Simulation summary

ZrSSe/Mo₀.₂₅W₀.₇₅Se₂ bilayer | r²SCAN+rVV10 with HSE06 band edges (remark: this method failed a lab check: barrier for holes) | valence-band offset (Mo₀.₂₅W₀.₇₅Se₂ minus ZrSSe) 0.927 eV
Mo₀.₅W₀.₅Te₂/MoTe₂ bilayer | r²SCAN+rVV10 with HSE06 band edges (remark: this method failed a lab check: barrier for holes) | valence-band offset (MoTe₂ minus Mo₀.₅W₀.₅Te₂) -0.186 eV